First-principles data

formula & symmetry & case & method & remark & result \\
\hline
pyrochlore In2Si2O7 & - & Zn_In, sublattice concentration 1/8 & r2SCAN & - & substitution energy 1.88 eV \\
beryllium cadmium selenide (BeCdSe2) & I-42d & (110) surface plane, 4.0 Å thick film & r2SCAN & - & valence band maximum below the vacuum level 6.47 eV \\
intermetallic YPd2Sn2 & P4/nmm & - & PET-OMat-S (machine-learned potential) & without LO-TO splitting & highest phonon wavenumber at q = 0 (without LO–TO splitting) 220 cm⁻¹ \\
scandium hafnium nitride (ScHfN2) & P4/mmm & (110) surface plane, 4.5 Å thick film & PET-OMat-S (machine-learned potential) & - & surface energy 1.26 J m⁻² \\
Al3In3P5Sb & Pm & Fe_Al (site 3 of 3), sublattice concentration 1/6 & r2SCAN & - & lattice constant a 5.847 Å; b-axis lattice constant 4.003 Å; c-axis lattice parameter 12.33 Å; average distance from the dopant site to its 4 nearest neighbors 2.381 Å; relative change in mean atomic volume -0.600 % \\
magnesium cadmium mercury selenide (MgCdHg2Se4) & I-42m & Bi_Hg, doped with 10% bismuth & r2SCAN & - & lattice constant a 6.180 Å; c-axis lattice parameter 12.18 Å; average distance from the dopant site to its 4 nearest neighbors 2.834 Å; relative change in mean atomic volume 1.954 % \\
calcium scandium molybdenum oxide (Ca2ScMoO6) & C2/m & vanadium on the molybdenum site, sublattice concentration 1/4 & PBEsol & doubtful & substitution energy -1.71 eV \\
Ba2Lu2O5 & P4/mmm & - & AM05 & - & computed largest energy gap near the Fermi level 2.110 eV; computed energy gap between occupied and unoccupied states 2.110 eV \\
intermetallic MgIr2 & P6_3/mmc & (10-10) surface plane, 13.4 Å thick film & r²SCAN+SOC & - & work function φ 4.21 eV \\
Mg4ScSe5 & I4/mmm & (001) surface, 13.7 Å film & rev-vdW-DF2 & doubtful: it includes the strain energy of another functional's geometry & surface energy 0.51 J m⁻² \\
intermetallic YSc2Rh3 & P4/mmm & Sc_Y^×, 24-site supercell & PBEsol & - & density of electronic states g(E) within roughly 0.4 eV on either side of the Fermi level 0.449 states/eV per atom \\
intermetallic Sr2In2Al & C2/m & Al_i^×, 30-atom supercell, referenced to the pure elements & r2SCAN & - & defect formation energy 1.06 eV \\